DFT results

When Au2CuAl (Fm-3m) is calculated with r2SCAN, the density is 13.31 g/cm³, the energy above competing phases is -19 meV/atom, the cohesive energy is 3.84 eV/atom and the states at Fermi level is 0.25 per eV per atom.
We ran r²SCAN+D4 on Sb2Te2S (P-3m1) and found that its formation energy is -0.18 eV/atom.